Simulation summary

When ZrTiB4 (Immm) is calculated with HSE06, the density of states N(E) averaged over approximately E_F ± 0.2 eV is 0.095 states/eV per atom. We ran SCAN on rhombohedral Cu2LaNi (R-3m) (using the SrNiCu2 cell parameters) and found that its density of states N(E) averaged over approximately E_F ± 0.2 eV is 0.831 states/eV per atom and its Fermi velocity averaged over the Fermi surface is 2.741 10⁵ m/s. We ran PBEsol on cubic AlMgScY (F-43m) and found that its density of states N(E) averaged over approximately E_F ± 0.2 eV is 0.638 states/eV per atom, its Fermi velocity averaged over the Fermi surface is 3.156 10⁵ m/s, its Voigt–Reuss–Hill shear modulus is 39.92 GPa, its Young's modulus (Voigt–Reuss–Hill average) is 98.67 GPa, its elastic modulus C11 is 86.00 GPa and its elastic modulus C12 is 50.39 GPa. When rhombohedral V4W (R-3m) is calculated with HSE06, the density of states N(E) averaged over approximately E_F ± 0.2 eV is 1.065 states/eV per atom. We ran HSE06 on TiCo2Al2 (I4/mmm) (remark: doubtful: it relaxed to a cell whose proportions differ from the given one's by over 8%) and found that its density of states N(E) averaged over approximately E_F ± 0.2 eV is 0.434 states/eV per atom, its spin polarization near E_F is -15.97 % and its maximum local spin moment is 1.855 μB. When orthorhombic Hf2MnPt4V (Cmmm) is calculated with BLYP+SOC, the density of states N(E) averaged over approximately E_F ± 0.2 eV is 0.897 states/eV per atom, the maximum local spin moment is 3.279 μB and the magnitude of the largest atomic orbital magnetic moment is 0.056 μB. When rhombohedral titanium(IV) telluride (R-3m) is calculated with rVV10, the density of states N(E) averaged over approximately E_F ± 0.2 eV is 0.521 states/eV per atom and the Fermi velocity averaged over the Fermi surface is 3.742 10⁵ m/s. When orthorhombic Hf2NiPt (Amm2) is calculated with MS0, the density of states N(E) averaged over approximately E_F ± 0.2 eV is 0.549 states/eV per atom and the Fermi velocity averaged over the Fermi surface is 3.820 10⁵ m/s. When hcp elemental ruthenium (under uniaxial strain of +1% in the [1-100] direction) is calculated with r2SCAN, the density of states N(E) averaged over approximately E_F ± 0.2 eV is 0.778 states/eV per atom, the Fermi velocity averaged over the Fermi surface is 6.719 10⁵ m/s, the strain-induced change in total energy is 2.160 meV per atom and the tension-positive uniaxial stress is 5.057 GPa. When tetragonal AuNiSr4 (P4/mmm) is calculated with rev-vdW-DF2, the density of states N(E) averaged over approximately E_F ± 0.2 eV is 0.633 states/eV per atom. When orthorhombic CuRuZnZr (Pmmm) is calculated with rev-vdW-DF2, the density of states N(E) averaged over approximately E_F ± 0.2 eV is 0.715 states/eV per atom and the Fermi velocity averaged over the Fermi surface is 3.688 10⁵ m/s. When tetragonal AuMg3Pt2 (P4/mmm) (+0.75% biaxial strain parallel to (110)) is calculated with AM05, the density of states N(E) averaged over approximately E_F ± 0.2 eV is 0.247 states/eV per atom, the strain-induced change in total energy is 0.994 meV per atom and the mean biaxial stress (tension positive) is 1.313 GPa. When tetragonal MgPd2Pt (P4/mmm) (+2% equibiaxial strain in (001), other strain components zero) is calculated with HSE06, the density of states N(E) averaged over approximately E_F ± 0.2 eV is 0.594 states/eV per atom, the Fermi velocity averaged over the Fermi surface is 5.272 10⁵ m/s, the strain-induced change in total energy is 11.29 meV per atom and the mean biaxial stress (tension positive) is 5.681 GPa. When trigonal Al2AsGaN2 (P3m1) is calculated with LDA+SOC, the density of states N(E) averaged over approximately E_F ± 0.2 eV is 0.154 states/eV per atom. When tetragonal AsPbTi2Zr2 (I4mm) is calculated with HSE06, the density of states N(E) averaged over approximately E_F ± 0.2 eV is 0.556 states/eV per atom. When full-Heusler LuPd2Sn ([001]–[110] shear strain: +1.5%) is calculated with WC, the density of states N(E) averaged over approximately E_F ± 0.2 eV is 0.442 states/eV per atom and the Fermi velocity averaged over the Fermi surface is 5.725 10⁵ m/s.